First-principles data

According to RPBE + harmonic transition-state theory on rescaled rev-vdW-DF2 geometries and vibrations, inward diffusion of N at the Si-terminated IrSi(011) surface (axes b < a < c, 1.3 N atoms/nm², from its most stable site up to 2.15 Å deep to that 2.15 to 4.3 Å deep) (remark: not checked against measurements; a whole plane shifted sideways, so it may depend on the slab's size) has a log10 of the rate constant in s⁻¹ (200 °C) of 2.1, a log10 of the rate constant in s⁻¹ (300 °C) of 4.1 and a log10 of the rate constant in s⁻¹ (400 °C) of 5.4.
At the transition-state theory on r²SCAN+rVV10 level, the reaction Si-H + HBr → Si-Br + H2 of one molecule with one Si-H bond in amorphous hydrogenated silicon carbonitride (a-SiCN:H) containing 39 at.% hydrogen (Si36N22C28H54 model) (scission of one typical 1.5 Å bond, first shell of attacked Si: 1 H + 1 N + 2 C, of departing H: 1 Si) (remark: not checked against measurements; the glass is a bond-switching model; may be several orders of magnitude too high; no tunnelling or back reaction) shows a log10 of the rate constant in s⁻¹ (once the molecule is beside the bond, 25 °C) of -7.1 and a log10 of the rate per bond in s⁻¹ (in equilibrium with the gas at 1 bar, 25 °C) of -7.1.
At the BEEF-vdW + harmonic transition-state theory on rescaled rev-vdW-DF2 geometries and vibrations level, outward diffusive transport of F at the mixed Al–Ni termination of NiAl(110) (1.4 F/nm², most stable site at 2.15–4.3 Å depth → most stable site at depth ≤ 2.15 Å) (remark: not checked against measurements) shows a log10 of the rate constant in s⁻¹ (200 °C) of 10.5, a log10 of the rate constant in s⁻¹ (300 °C) of 10.9 and a log10 of the rate constant in s⁻¹ (400 °C) of 11.2.
According to transition-state theory on r²SCAN+rVV10, the reaction Si-F + HF → Si-F + HF of one molecule with one Si-F bond in amorphous Si36F8O68 representing fluorosilicate glass (SiOF) with 7 at.% F (for one representative 1.58 Å bond, attacked Si with Si–F 1.58 Å and Si–O 1.60, 1.61 and 1.61 Å, leaving F bonded to 1 Si) (remark: not checked against measurements; the glass is a bond-switching model; may be several orders of magnitude too high; no tunnelling or back reaction) has a log10 of the rate constant in s⁻¹ (once the molecule is beside the bond, 25 °C) of -13.0 and a log10 of the rate per bond in s⁻¹ (in equilibrium with the gas at 1 bar, 25 °C) of -13.2.
According to RPBE + harmonic transition-state theory on rescaled rev-vdW-DF2 geometries and vibrations, inward diffusion of H at the Al/Ir-terminated IrAl(110) surface (the most weakly bound atom of an adsorbed layer of 9.8 H atoms/nm² (5 per cell), with the others left on the surface, from its most stable site up to 2.15 Å deep to that 2.15 to 4.3 Å deep, no tunneling) (remark: not checked against measurements) has a log10 of the rate constant in s⁻¹ (200 °C) of 5.3, a log10 of the rate constant in s⁻¹ (300 °C) of 6.7 and a log10 of the rate constant in s⁻¹ (400 °C) of 7.7.
At the r²SCAN+rVV10 + harmonic transition-state theory on rescaled rev-vdW-DF2 geometries and vibrations level, inward diffusion of N at the Rh(111) surface (the most weakly bound atom of an adsorbed layer of 10.6 N atoms/nm² (6 per cell), with the others left on the surface, from its most stable site on the surface to that up to 2.15 Å deep) (remark: not checked against measurements; the slab may have a lower magnetic state; metastable, as a structure with two adatoms bonded lies lower; the saddle leads to a state with a displaced host atom) shows a log10 of the rate constant in s⁻¹ (200 °C) of 1.7, a log10 of the rate constant in s⁻¹ (300 °C) of 3.7 and a log10 of the rate constant in s⁻¹ (400 °C) of 5.0.
According to BEEF-vdW + harmonic transition-state theory on rescaled rev-vdW-DF2 geometries and vibrations, outward diffusion of H at the Si-terminated PtSi(011) surface (axes b < a < c, 1.3 H atoms/nm², from its most stable site up to 2.37 Å deep to that on the surface, no tunneling) (remark: not checked against measurements; a host atom moved far off its site) has a log10 of the rate constant in s⁻¹ (200 °C) of 8.4, a log10 of the rate constant in s⁻¹ (300 °C) of 9.2 and a log10 of the rate constant in s⁻¹ (400 °C) of 9.9.
According to transition-state theory on r²SCAN+rVV10, the reaction Al-O + H2O → Al-OH + H-O of one molecule with one Al-O bond in glassy MgAl2O4 (one bond chosen as representative, 1.78 Å long, coordination 4 O at the attacked Al and 3 Al at the leaving O, angles to the bond at that O 112° and 117°) (remark: not checked against measurements; a learned potential made the glass; other bonds change too; the search is unsure in glasses with a metal; includes the molecule's move from another atom, where it may react more easily; rough, as the saddle's unstable mode wasn't resolved; the attacked bond doesn't fully break; a higher saddle may lie on the way; no tunnelling or back reaction) has a log10 of the rate constant in s⁻¹ (once the molecule is beside the bond, 400 °C) of 3.8 and a log10 of the rate constant in s⁻¹ (once the molecule is beside the bond, 900 °C) of 7.9.
At the transition-state theory on r²SCAN+rVV10 level, the reaction Si-C + NH3 → Si-NH2 + H-C of one molecule with one Si-C bond in hydrogenated amorphous silicon carbide (SiC:H) with 42% H (modelled as Si40C44H60) (at one 1.91 Å bond picked for a low transition state and for a low product, with the attacked Si bonded to 1 H and 3 C, and the leaving C to 1 H and 3 Si at angles of 101°, 103° and 131° to the bond) (remark: not checked against measurements; the glass is a bond-switching model; may be several orders of magnitude too high; no tunnelling or back reaction) shows a log10 of the rate constant in s⁻¹ (once the molecule is beside the bond, 25 °C) of -3.7 and a log10 of the rate per bond in s⁻¹ (in equilibrium with the gas at 1 bar, 25 °C) of -12.9.
At the transition-state theory on r²SCAN+rVV10 level, the reaction Si-O + H2O → Si-OH + H-O of one molecule with one Si-O bond in borophosphosilicate glass with three B and two P to 14 Si (modelled as Si28B6P4O75) (at one 1.62 Å bond picked for a low transition state, with the attacked Si bonded to 4 O, and the leaving O to 2 Si at an angle of 133° to the bond) (remark: not checked against measurements; the glass is a bond-switching model; may be several orders of magnitude too high; no tunnelling or back reaction) shows a log10 of the rate constant in s⁻¹ (once the molecule is beside the bond, 25 °C) of -7.1 and a log10 of the rate per bond in s⁻¹ (in equilibrium with the gas at 1 bar, 25 °C) of -7.1.
At the transition-state theory on ωB97M(2)//PBE0-D3(BJ) with Lindemann falloff level, the gas-phase reaction HiPr-amd → CH3CH(CH3)NHC(CH3)NH + CH3CHCH2 (HiPr-amd: N,N'-diisopropylacetamidine) (remark: the same calculation in ωB97M-V missed its lab check on main-group rates) shows a log10 of the rate constant in s⁻¹ (300 °C, in 100 Pa of N2) of -12.1.
According to transition-state theory on PBE0-D3(BJ) with Lindemann falloff, the gas-phase reaction BH2Br → BBr + H2 (remark: the same calculation in ωB97M-V missed its lab check on main-group rates) has a log10 of the rate constant in s⁻¹ (300 °C, in 100 Pa of N2) of -22.2.
According to BEEF-vdW + harmonic transition-state theory on rescaled rev-vdW-DF2 geometries and vibrations, near-surface O out-diffusion in Cu(100) (O coverage 1.7 nm⁻², lowest-energy subsurface site (depth ≤ 2.15 Å) → lowest-energy adsorption site) has a log10 of the rate constant in s⁻¹ (200 °C) of 12.8, a log10 of the rate constant in s⁻¹ (300 °C) of 12.8 and a log10 of the rate constant in s⁻¹ (400 °C) of 12.8.
According to transition-state theory on r²SCAN-D4//PBE0-D3(BJ) with Lindemann falloff, the gas-phase reaction Al(C2H5)2(CH3O) → AlH(C2H5)2 + HCHO (remark: the same calculation in ωB97M-V missed its lab check on main-group rates; the saddle lies below the separated products) has a log10 of the rate constant in s⁻¹ (300 °C, in 100 Pa of N2) of -3.8.
At the r²SCAN+rVV10 + harmonic transition-state theory on rescaled rev-vdW-DF2 geometries and vibrations level, inward diffusion of N at the Si-terminated MnP-type RhSi(011) surface (axes b < a < c, 1.3 N atoms/nm², from its most stable site up to 2.15 Å deep to that 2.15 to 4.3 Å deep) (remark: not checked against measurements; a whole plane shifted sideways, so it may depend on the slab's size) shows a log10 of the rate constant in s⁻¹ (200 °C) of -4.0, a log10 of the rate constant in s⁻¹ (300 °C) of -1.0 and a log10 of the rate constant in s⁻¹ (400 °C) of 1.1.
At the transition-state theory on r²SCAN+rVV10 level, the reaction Ti-O + H2O → Ti-OH + H-O of one molecule with one Ti-O bond in glassy TiO2 (for one 1.92 Å Ti–O bond chosen for its low-energy transition state, attacked Ti coordinated by 5 O, leaving O by 3 Ti, Ti–O–Ti angles 105° and 114° to that bond) (remark: not checked against measurements; a learned potential made the glass; other bonds change too; may be several orders of magnitude too high; the search is unsure in glasses with a metal; the attacked bond doesn't fully break; no tunnelling or back reaction) shows a log10 of the rate constant in s⁻¹ (once the molecule is beside the bond, 25 °C) of 4.5 and a log10 of the rate per bond in s⁻¹ (in equilibrium with the gas at 1 bar, 25 °C) of 4.5.